Relaxed structures from a DFT study of interstitial H in amorphous In-Sc oxide (In:Sc = 5:1)

They can include metastable forms and reference structures, such as a clean host or a free molecule. Learned potentials proposed many of the starting structures, and made any amorphous part.

A periodic cell (HIn50O90Sc10, charge -1), relaxed in r2SCAN:
151
Lattice="12.5075 0 0 0 12.5075 0 0 0 12.5075" pbc="T T T"
In 9.409 8.568 0.055
O 0.359 11.45 0.295
Sc 10.881 12.25 0.414
O 5.221 10.838 0.59
O 0.481 5.488 0.77
O 11.125 7.525 0.832
In 7.232 11.433 0.823
O 8.31 3.037 0.869
In 2.272 6.739 0.976
O 3.749 8.321 1
O 6.37 0.995 1.142
In 1.197 3.516 1.13
In 8.103 5.23 1.07
In 0.015 9.341 1.061
O 10.511 10.164 1.09
O 11.591 2.992 1.168
In 5.779 7.617 1.204
O 5.86 5.532 1.282
O 9.002 0.018 1.41
O 7.93 7.571 1.401
In 4.371 0.409 1.499
O 2.773 11.53 1.567
In 4.758 3.845 1.954
O 2.843 4.917 2.236
Sc 4.07 10.067 2.172
In 0.995 12.255 2.242
O 1.042 7.779 2.25
In 7.933 1.643 2.386
In 11.842 6.346 2.413
O 11.409 0.192 2.538
O 1.107 2.027 2.611
O 3.956 2.054 2.735
O 5.581 8.74 2.93
O 7.673 10.621 2.853
Sc 11.363 2.29 3.041
O 0.165 10.31 3.002
In 9.803 10.879 2.955
In 7.672 8.435 3.447
O 4.808 11.687 3.356
O 11.446 4.526 3.514
O 6.197 3.574 3.553
O 9.373 2.452 3.683
In 9.169 4.787 3.703
O 9.678 8.854 3.732
In 1.125 8.759 4.13
O 3.116 9.658 4.111
O 6.968 0.9 4.268
In 2.978 5.371 4.349
O 12.104 7.168 4.326
O 4.815 6.356 4.413
O 1.497 12.321 4.352
O 7.491 6.561 4.52
In 5.068 2.042 4.576
In 6.551 11.27 4.551
In 1.71 1.978 4.693
O 12.059 1.719 4.846
In 12.03 11.816 4.812
In 4.591 8.338 4.954
O 9.986 11.513 4.959
Sc 6.107 4.992 5.139
H 8.29 6.609 5.082
O 2.3 7.248 5.106
In 3.312 11.543 5.118
O 1.446 4.191 5.219
O 6.62 9.154 5.26
O 4.145 3.857 5.421
In 12.08 5.28 5.436
O 9.962 6.084 5.438
In 10.67 8.243 5.442
In 8.225 2.044 5.52
O 8.11 4.123 5.538
O 3.538 1.113 5.606
O 12.408 9.648 5.713
O 5.114 11.287 6.115
O 7.699 11.372 6.744
O 9.621 1.44 6.856
O 6.505 1.921 6.928
O 1.419 2.001 6.913
In 11.791 1.963 6.893
O 11.846 12.289 6.914
O 11.187 4.051 7.049
O 4.037 8.449 7.027
O 9.355 8.422 7.003
In 2.62 3.779 7.138
O 6.001 5.133 7.141
In 9.204 5.088 7.103
O 0.163 6.503 7.079
Sc 1.961 7.409 7.077
Sc 9.745 11.689 7.08
In 7.421 9.211 7.173
O 2.408 11.268 7.225
In 6.047 12.491 7.517
O 2.979 5.794 7.622
In 0.355 10.587 7.623
In 2.821 0.728 7.938
In 4.91 6.673 8.149
O 1.498 8.981 8.34
O 10.81 10.289 8.324
O 3.826 2.581 8.404
In 5.862 3.462 8.402
O 6.694 7.671 8.401
Sc 3.552 9.835 8.563
O 8.271 3.979 8.662
In 12.045 5.264 8.688
O 10.053 6.206 8.754
O 4.518 12.069 8.844
In 9.274 2.106 8.889
O 9.211 12.497 8.946
O 11.445 1.781 8.967
O 1.345 4.08 8.957
Sc 9.881 8.502 9.036
O 8.214 9.781 9.155
O 3.428 7.704 9.533
O 4.667 5.015 9.636
O 0.439 11.065 9.841
In 11.27 12.298 9.82
O 1.944 1.05 9.895
In 2.527 5.648 9.885
O 5.214 9.69 9.982
O 5.816 2.229 10.084
O 0.598 6.574 10.09
In 0.598 8.844 10.241
In 0.456 2.578 10.327
In 8.759 5.445 10.298
In 6.897 8.537 10.372
Sc 8.393 11.338 10.432
O 11.543 4.208 10.581
O 2.961 10.35 10.642
O 8.683 7.527 10.744
O 11.135 8.328 10.687
In 3.741 2.308 10.756
O 8.887 2.209 10.893
In 4.965 11.545 10.956
O 6.891 12.377 11.231
O 10.126 11.406 11.299
In 1.783 11.94 11.323
Sc 3.702 8.497 11.351
O 7.254 4.766 11.516
O 11.687 1.185 11.564
In 5.252 5.3 11.632
O 5.596 7.491 11.628
O 1.973 3.156 11.734
In 11.702 6.229 11.678
In 6.955 2.266 11.823
O 3.256 6.13 11.793
O 3.701 0.487 11.894
O 7.859 9.889 11.972
In 10.299 3.091 12.109
O 1.406 8.507 12.112
O 9.82 5.267 12.181
O 4.902 3.283 12.414

A periodic cell (HIn50O90Sc10, charge -1), relaxed in HSE06:
151
Lattice="12.5075 0 0 0 12.5075 0 0 0 12.5075" pbc="T T T"
In 9.413 8.541 0.047
O 0.375 11.467 0.29
Sc 10.9 12.232 0.442
O 5.239 10.858 0.59
O 0.498 5.484 0.78
O 11.123 7.505 0.83
In 7.254 11.432 0.786
O 8.322 3.039 0.878
In 2.281 6.75 0.98
O 3.754 8.342 0.974
O 6.41 0.993 1.101
In 1.174 3.508 1.137
In 8.115 5.233 1.083
In 0.015 9.337 1.065
O 10.518 10.147 1.11
O 11.58 2.997 1.181
In 5.788 7.63 1.183
O 5.875 5.556 1.264
O 7.93 7.583 1.405
O 9.018 12.498 1.43
In 4.406 0.402 1.458
O 2.789 11.55 1.565
In 4.75 3.894 1.937
O 1.042 7.768 2.25
Sc 4.078 10.08 2.168
In 1.015 12.249 2.247
O 2.867 4.963 2.266
In 7.961 1.622 2.37
In 11.856 6.341 2.413
O 11.443 0.203 2.533
O 1.113 2.052 2.633
O 3.992 2.065 2.639
O 7.655 10.625 2.846
O 5.568 8.722 2.917
Sc 11.372 2.289 3.05
O 0.199 10.304 2.979
In 9.775 10.853 2.962
O 4.803 11.696 3.331
O 11.454 4.533 3.513
In 7.644 8.429 3.457
O 6.144 3.631 3.56
O 9.369 2.443 3.684
In 9.174 4.772 3.711
O 9.634 8.861 3.77
In 1.12 8.758 4.123
O 3.12 9.671 4.115
O 6.946 0.939 4.268
O 12.082 7.176 4.317
In 2.983 5.381 4.378
O 1.477 12.321 4.356
In 5.026 2.068 4.491
O 4.803 6.379 4.508
O 7.483 6.573 4.548
In 6.528 11.292 4.514
In 1.679 1.984 4.716
In 12.025 11.815 4.809
O 12.049 1.726 4.863
O 9.995 11.517 4.942
In 4.581 8.364 4.969
H 8.295 6.601 5.084
O 2.267 7.25 5.105
In 3.3 11.564 5.111
O 1.449 4.197 5.234
Sc 6.103 5.002 5.164
O 6.593 9.188 5.253
O 4.137 3.855 5.432
In 12.088 5.285 5.434
O 9.969 6.045 5.425
In 10.658 8.235 5.446
O 3.519 1.139 5.53
In 8.212 2.049 5.533
O 8.103 4.118 5.545
O 12.401 9.647 5.691
O 5.12 11.359 6.07
O 7.712 11.348 6.786
O 9.619 1.446 6.858
O 1.425 1.997 6.932
In 11.791 1.958 6.907
O 11.841 12.284 6.912
O 6.596 1.891 7.047
O 9.313 8.308 6.987
O 3.995 8.461 7.025
In 2.626 3.772 7.149
O 11.216 4.05 7.052
In 9.24 5.067 7.102
O 0.161 6.496 7.082
Sc 1.952 7.41 7.073
In 7.44 9.2 7.149
Sc 9.761 11.686 7.085
O 5.984 5.106 7.171
O 2.396 11.279 7.23
In 6.059 12.473 7.516
O 2.968 5.795 7.616
In 0.329 10.574 7.616
In 2.806 0.717 7.97
In 4.891 6.663 8.135
O 10.791 10.197 8.221
O 1.471 8.979 8.344
O 3.82 2.559 8.409
In 5.845 3.441 8.415
O 6.628 7.718 8.375
Sc 3.519 9.819 8.578
O 8.311 3.985 8.666
In 12.059 5.262 8.693
O 10.071 6.181 8.763
O 4.528 12.045 8.829
In 9.264 2.094 8.884
O 11.45 1.809 8.977
O 1.363 4.091 8.979
Sc 9.88 8.46 9.009
O 9.285 12.482 8.96
O 8.23 9.748 9.151
O 3.418 7.705 9.525
O 4.649 5.026 9.641
O 0.394 11.072 9.824
O 1.929 1.042 9.912
In 2.528 5.675 9.884
In 11.289 12.366 9.876
O 5.187 9.671 10.031
O 5.8 2.252 10.121
O 0.593 6.573 10.101
In 0.569 8.843 10.242
In 0.47 2.595 10.338
In 8.767 5.425 10.301
In 6.894 8.533 10.349
Sc 8.435 11.301 10.42
O 11.573 4.214 10.605
O 2.93 10.333 10.62
O 8.66 7.499 10.73
O 11.114 8.316 10.673
In 3.743 2.308 10.792
O 8.889 2.239 10.884
In 4.988 11.545 10.936
O 6.918 12.318 11.181
Sc 3.714 8.497 11.338
O 10.147 11.425 11.318
In 1.785 11.918 11.308
O 7.254 4.755 11.518
O 11.675 1.214 11.584
In 5.258 5.316 11.62
O 5.604 7.49 11.617
In 11.711 6.216 11.687
In 6.97 2.343 11.825
O 1.97 3.115 11.769
O 3.253 6.144 11.795
O 3.718 0.465 11.864
O 7.892 9.875 11.965
In 10.312 3.09 12.107
O 1.365 8.519 12.112
O 9.82 5.258 12.173
O 4.895 3.32 12.412

A periodic cell (In50O90Sc10), relaxed in r2SCAN:
150
Lattice="12.5075 0 0 0 12.5075 0 0 0 12.5075" pbc="T T T"
O 0.376 11.512 0.309
Sc 10.875 12.33 0.424
O 5.263 10.922 0.609
O 0.487 5.538 0.821
O 11.143 7.606 0.846
In 7.286 11.52 0.801
O 8.302 3.3 1.016
In 7.95 5.45 1.019
In 2.291 6.794 1.005
O 3.736 8.423 0.982
O 6.394 1.114 1.117
In 1.194 3.56 1.148
In 5.756 7.752 1.12
In 0.043 9.419 1.059
O 10.529 10.245 1.083
O 11.591 3.016 1.188
O 5.75 5.645 1.247
O 7.902 7.707 1.155
In 4.399 0.438 1.423
O 9.002 0.15 1.45
O 2.801 11.562 1.59
In 4.763 3.884 1.954
Sc 4.108 10.13 2.187
In 1.027 12.308 2.246
O 2.874 4.983 2.268
O 1.064 7.857 2.255
In 7.886 1.79 2.433
In 11.867 6.458 2.436
O 11.433 0.231 2.553
O 1.101 2.087 2.637
O 3.914 2.067 2.659
O 7.717 10.561 2.787
O 5.629 8.737 2.931
Sc 11.373 2.273 3.046
O 0.187 10.358 3.023
In 9.811 10.865 2.96
O 8.038 5.986 3.119
In 7.784 8.217 3.316
O 4.865 11.777 3.373
O 6.24 3.43 3.501
O 11.383 4.627 3.498
O 9.733 8.8 3.687
O 9.371 2.557 3.751
In 9.311 4.721 4.039
In 1.172 8.803 4.14
O 3.172 9.676 4.101
O 7.025 0.848 4.292
In 5.062 1.867 4.428
In 3.04 5.406 4.367
O 12.164 7.191 4.367
O 1.529 12.364 4.358
O 4.974 6.331 4.521
In 6.633 11.16 4.489
In 1.73 2.005 4.713
In 12.063 11.813 4.799
O 12.073 1.794 4.857
In 4.659 8.346 4.958
O 10.021 11.493 4.951
O 2.385 7.279 5.086
In 3.337 11.531 5.135
O 1.478 4.234 5.225
Sc 6.004 4.78 5.181
O 6.796 8.9 5.189
O 4.159 3.777 5.326
In 10.69 8.26 5.442
In 12.132 5.316 5.477
O 10.012 6.105 5.538
O 3.604 1.072 5.644
In 8.191 2.033 5.586
O 8.039 4.146 5.66
O 12.443 9.666 5.721
O 5.174 11.085 6.052
O 7.73 11.321 6.646
O 9.638 1.472 6.873
O 1.438 2.02 6.904
In 11.791 1.993 6.907
O 11.862 12.32 6.888
O 6.543 1.874 7.005
O 4.062 8.455 7.02
O 9.436 8.462 7.033
O 11.196 4.084 7.069
O 0.21 6.531 7.113
Sc 1.995 7.45 7.074
In 7.469 9.171 7.137
Sc 9.756 11.731 7.073
In 2.59 3.805 7.172
O 5.938 5.081 7.158
In 9.196 5.152 7.183
O 2.427 11.29 7.213
In 6.054 12.411 7.418
O 2.982 5.807 7.595
In 0.366 10.63 7.625
In 2.84 0.752 7.945
In 4.91 6.674 8.152
O 1.493 9.016 8.336
O 3.814 2.613 8.403
In 5.848 3.437 8.432
O 6.717 7.643 8.378
O 10.814 10.38 8.361
Sc 3.57 9.865 8.541
O 8.288 4.014 8.721
In 12.034 5.304 8.715
O 10.072 6.255 8.802
O 4.539 12.081 8.782
O 9.177 0.042 8.934
O 11.431 1.81 8.984
In 9.268 2.139 8.952
O 1.316 4.114 8.988
Sc 9.883 8.563 9.048
O 8.197 9.823 9.112
O 3.401 7.729 9.502
O 4.605 5.034 9.646
O 0.447 11.102 9.844
In 11.258 12.312 9.827
O 1.94 1.102 9.89
In 2.493 5.699 9.884
O 5.214 9.729 9.933
O 5.787 2.275 10.133
O 0.559 6.627 10.117
In 0.583 8.893 10.238
In 8.761 5.503 10.333
In 6.887 8.577 10.336
In 0.416 2.609 10.37
Sc 8.362 11.388 10.408
O 11.5 4.268 10.643
O 2.979 10.407 10.626
O 8.681 7.588 10.695
O 11.111 8.43 10.732
In 3.712 2.359 10.761
In 4.979 11.583 10.92
O 8.869 2.279 10.987
O 6.881 12.427 11.221
Sc 3.651 8.541 11.325
O 10.087 11.48 11.314
In 1.781 11.986 11.31
O 7.206 4.826 11.495
O 11.703 1.208 11.568
In 5.191 5.359 11.621
O 5.55 7.542 11.562
In 11.703 6.277 11.726
O 1.953 3.199 11.753
O 3.208 6.202 11.792
O 3.702 0.517 11.864
In 6.932 2.401 11.864
O 7.856 9.963 11.921
O 1.412 8.568 12.1
In 10.244 3.218 12.198
O 9.778 5.381 12.27
O 4.88 3.345 12.424
In 9.471 8.692 12.457
